Computed values

In experiments on unstrained FeS (mackinawite, P4/nmm), a = 3.675, c = 5.03 Å and the density is 4.3 g/cm³ (natural mineral, minor Ni, calculated from X-ray cell). With PBE+D3(BJ), we obtain for FeS (#129) (biaxially strained by +0.8% in the (001) plane) a cell length a of 3.607 Å, a cell parameter along the c axis of 4.814 Å, a mass density of 4.660 g/cm³, an average nearest-neighbour interatomic distance of 2.171 Å, a shortest center-to-vertex distance in the S coordination polyhedron of 2.171 Å and a longest S–neighbour distance in the first coordination sphere of 2.171 Å.